| formula | case | theory | remark | result |
|---|---|---|---|---|
| Si₂H₆* on Si-terminated TaSi₂(101̄2) precovered by CH₃* at 7.9 nm⁻² | surface cell area 1.53 nm² | rev-vdW-DF2 | the surface itself rearranges; an adsorbed state may be short-lived; it may split as it lands; the layer has a lower arrangement that the search missed | adsorbate net charge from Bader charge analysis 0.00 e; change in work function due to adsorption 0.04 eV; highest harmonic vibrational frequency of the adsorbate 2167 cm⁻¹ |
| SiH₃(NiPr₂) on the bare In₀.₅Ga₀.₅As(110) surface | molecularly adsorbed at 0.69 per nm² | r2SCAN+rVV10 | the alloy is an ordered stand-in | Q_Bader(adsorbate), net 0.03 e; vacuum level shift upon adsorption -0.60 eV |
| CF₄/α-cristobalite SiO₂(101) with 4.9 F nm⁻² | molecularly adsorbed at 0.61 per nm² | r2SCAN+rVV10 | - | Q_Bader(adsorbate), net -0.01 e; vacuum level shift upon adsorption -0.05 eV |
| atomic N adsorbed on InP(100)-(2×2), ending in P dimers with one H each | coverage 0.72 per nm² | r2SCAN+rVV10 | at best metastable, as a reacted form is lower in r2SCAN+rVV10 | Q_Bader(adsorbate), net -1.75 e; vacuum level shift upon adsorption 0.03 eV; absolute value of the Hirshfeld magnetic moment on the adsorbate 0.21 μB |
| C₂H₂ adsorbate on delta-Ni₂Si(100) indexed with b < a < c, Ni termination, precovered with Si at 19.1 nm⁻² | surface cell area 1.05 nm² | rev-vdW-DF2 | the surface itself rearranges; the layer rearranges into a lower form than its reference; an adsorbed state may be short-lived | adsorbate net charge from Bader charge analysis -1.36 e; change in work function due to adsorption -0.19 eV; highest harmonic vibrational frequency of the adsorbate 3023 cm⁻¹ |
| Al(CH₃)₂ adsorbed on the PF₃-precovered (3.3 nm⁻²), Al/Co-terminated CoAl(110) surface | surface cell area 0.91 nm² | rev-vdW-DF2 | an adsorbed state may be short-lived | adsorbate net charge from Bader charge analysis 0.67 e; change in work function due to adsorption -0.27 eV; highest harmonic vibrational frequency of the adsorbate 3014 cm⁻¹ |
| SiHOCH(CH3)2 adsorbed on Si/Ti-terminated C54-TiSi2(131) (axes a < b < c) | - | rev-vdW-DF2 | - | adsorbate net charge from Bader charge analysis -0.33 e; ΔΦ (after minus before adsorption) at one adsorbate per 1.11 nm² -0.51 eV; highest harmonic vibrational frequency of the adsorbate 3019 cm⁻¹ |
| HCOOH adsorbed on hydroxylated bixbyite In₂O₃(111) with 3.4 × 10¹⁴ bridging OH per cm² | molecularly adsorbed at 0.56 per nm² | r2SCAN+rVV10 | at best metastable, as a reacted form is lower in r2SCAN+rVV10 | Q_Bader(adsorbate), net -0.14 e; vacuum level shift upon adsorption 0.27 eV |
| HBr on Br-precovered Mo(321) (7.2 Br/nm²) | surface cell area 1.11 nm² | rev-vdW-DF2 | - | adsorbate net charge from Bader charge analysis 0.02 e; change in work function due to adsorption -0.10 eV; highest harmonic vibrational frequency of the adsorbate 2207 cm⁻¹ |
| SiH₃Cl on Si-terminated tetragonal WSi₂(112) with 8.0 preadsorbed Cl atoms per nm² | surface cell area 1.24 nm² | rev-vdW-DF2 | the surface itself rearranges; the layer has a lower arrangement that the search missed; may include a further rebuilding of the surface | adsorbate net charge from Bader charge analysis 0.00 e; change in work function due to adsorption -0.18 eV; highest harmonic vibrational frequency of the adsorbate 2194 cm⁻¹ |
| CH3CH(CH3)OH adsorbed on Ru(0001) precovered with 11.8 F per nm² | 1.02 nm² cell | rev-vdW-DF2 | - | adsorbate net charge from Bader charge analysis 0.26 e; change in work function due to adsorption -0.91 eV; highest harmonic vibrational frequency of the adsorbate 3079 cm⁻¹ |
| Rh(EtCp)(cod) adsorbed on Rh(211) precovered with 7.9 NH per nm² | 1.78 nm² cell, cod: 1,5-cyclooctadiene | rev-vdW-DF2 | - | adsorbate net charge from Bader charge analysis -0.05 e; change in work function due to adsorption -0.01 eV; highest harmonic vibrational frequency of the adsorbate 3146 cm⁻¹ |
| hydroxylated monoclinic ZrO₂(1̄11) with 2.3 terminal OH, 2.3 bridging OH and 2.3 H₂O per nm², with SiH₂Cl₂ adsorbed | molecularly adsorbed at 0.75 per nm² | r2SCAN+rVV10 | partly dissociated, with a bond stretched by over 18%; at best metastable, as a reacted form is lower in r2SCAN+rVV10; a bond of the surface opens | Q_Bader(adsorbate), net 0.05 e; vacuum level shift upon adsorption 0.19 eV |
| RuO₄ adsorption complex on clean Ti(0001) | molecularly adsorbed at 0.84 per nm² | r2SCAN+rVV10 | partly dissociated, with a bond stretched by over 18%; the slab's magnetism is unchecked; the slab's magnetism is probably much exaggerated; at best metastable, as a reacted form is lower in r2SCAN+rVV10; some Bader basins are ill defined | Q_Bader(adsorbate), net -3.23 e |
| RhF₆ adsorbed on the C₂H₅-precovered (4.0 nm⁻²), Al/Rh-terminated RhAl(110) surface | surface cell area 1.01 nm² | rev-vdW-DF2 | the layer rearranges into a higher form than its reference, and a lower one may exist; an adsorbed state may be short-lived; it may split as it lands | adsorbate net charge from Bader charge analysis -2.53 e; change in work function due to adsorption 1.57 eV; highest harmonic vibrational frequency of the adsorbate 603 cm⁻¹ |
| RuCl2(CO)3 adsorbed on Ru/Si-terminated CsCl-type RuSi(110) precovered with 3.1 N(CH3)2 per nm² | surface cell area 0.97 nm² | rev-vdW-DF2 | the surface itself rearranges | adsorbate net charge from Bader charge analysis -1.37 e; change in work function due to adsorption 1.14 eV; highest harmonic vibrational frequency of the adsorbate 2009 cm⁻¹ |
| CO on a fluorinated rutile GeO₂(110) slab with 5.6 terminal and 5.6 bridging F per square nanometre | molecularly adsorbed at 0.93 per nm² | r2SCAN+rVV10 | - | Q_Bader(adsorbate), net 0.02 e; vacuum level shift upon adsorption -0.05 eV |
| Si(OEt)4 adsorbed on bare GaAs(110) | molecularly adsorbed at 0.74 per nm² | r2SCAN+rVV10 | - | Q_Bader(adsorbate), net -0.04 e; vacuum level shift upon adsorption -1.34 eV |
| Al(CH3)2Cl adsorbed on Al-terminated Al3Ta(110) precovered with 8.6 CH3 per nm² | 1.4 nm² cell | rev-vdW-DF2 | the layer has a lower arrangement that the search missed | adsorbate net charge from Bader charge analysis -0.01 e; change in work function due to adsorption 0.33 eV; highest harmonic vibrational frequency of the adsorbate 3019 cm⁻¹ |
| iPrOH adsorbed on fluorinated rutile SnO2(110), with 4.7 terminal F and 4.7 bridging F per nm² | molecularly adsorbed at 0.78 per nm² | r2SCAN+rVV10 | - | Q_Bader(adsorbate), net 0.15 e; vacuum level shift upon adsorption -1.12 eV |
| C₂H₄ adsorbed on the hydroxylated monoclinic HfO₂ (001) surface (7.6 bridging OH/nm²) | molecularly adsorbed at 0.95 per nm² | r2SCAN+rVV10 | - | Q_Bader(adsorbate), net 0.03 e; vacuum level shift upon adsorption -0.11 eV |
| SiClF adsorbed at the Si-terminated ZrSi₂(021) surface, indexed with c < a < b | - | rev-vdW-DF2 | - | adsorbate net charge from Bader charge analysis -0.21 e; ΔΦ (after minus before adsorption) at one adsorbate per 0.92 nm² 0.27 eV; highest harmonic vibrational frequency of the adsorbate 800 cm⁻¹ |
| CH₃C(O)CHCCH₂ adsorbed on a PtSi(011) slab (axes b < a < c), Si-terminated and precovered with 15.8 Si per nm² | surface cell area 1.58 nm² | rev-vdW-DF2 | the surface itself rearranges; the search may have missed a lower arrangement of the layer | adsorbate net charge from Bader charge analysis -2.62 e; change in work function due to adsorption -0.27 eV; highest harmonic vibrational frequency of the adsorbate 3059 cm⁻¹ |
| SiH₄ on MnP-type RhSi(011) (axes b < a < c), Si termination, precovered with 12.6 Si per nm² | surface cell area 1.58 nm² | rev-vdW-DF2 | the search may have missed a lower arrangement of the layer | adsorbate net charge from Bader charge analysis -0.03 e; change in work function due to adsorption -0.01 eV; highest harmonic vibrational frequency of the adsorbate 2168 cm⁻¹ |